Simulation summary

Crystal  Space group  System  Theory  Remark  Result
AlPbSiH  P3m1  -  optB88-vdW  -  calculated band gap 0.00 eV
K₃TeF  Pm-3m  under biaxial strain of -1.2% in the (001) plane  PBE+D3(BJ)  -  electron effective mass m* 0.28 m_e
MgEu intermetallic  Pm-3m  -  PET-OMat-S (machine-learned potential)  -  V/N 32.0 Å³ per atom
GeBiSbTe₄  -  2D slab  PBE  -  calculated lowest direct bandgap 0.605 eV
Li₃Nb₂Ir₃B (lithium niobium iridium boride)  R3m  -  PET-OMat-S (machine-learned potential)  -  formation energy per atom -0.17 eV/atom
KTlI₂ (potassium thallium iodide)  P-3m1  -  PBE  -  formation energy per atom -1.17 eV/atom
2H-AlAuO₂  P6₃/mmc  under biaxial strain of +0.5% in the (0001) plane  PBEsol  doubtful  directional harmonic mean hole mass ⟨1/mh*⟩⁻¹ 1.547 m_e
BaSrZr₂S₆ (barium strontium zirconium sulfide)  P-6m2  under an applied pressure of 1 GPa  PET-OMat-S (machine-learned potential)  -  V/N 24.7 Å³ per atom
MoLaMnTlO₆  F-43m  -  LDA  doubtful: it includes the strain energy of another functional's geometry  formation energy per atom -2.25 eV/atom
La₂CuTiSe₆ (lanthanum copper titanium selenide)  Fm-3m  -  MACE-MPA-0 (machine-learned potential)  -  wavenumber of the lowest-lying optical phonon at the Brillouin zone centre (negative if imaginary) -99.66 cm⁻¹
GaAl2PAs2  Cm  -2.25% biaxial strain in the (001) plane  SevenNet-0+D3(BJ) (machine-learned potential)  -  total energy per atom referenced to zero strain 8.085 meV atom⁻¹; mean in-plane stress σ∥ (positive = tensile) -2.606 GPa
AlV₆SiC₄  P-6m2  -  PBEsol  -  V/N 10.5 Å³ per atom